First-principles data

- (100) orthorhombic Co2 Ge1 surface (space group Pnma), 9.9 Å slab: HSE magnetic moment 1.04 μB/atom
- tetragonal Au5 Ti3 (space group P4/mmm): AM05 magnetic moment 0.00 μB/atom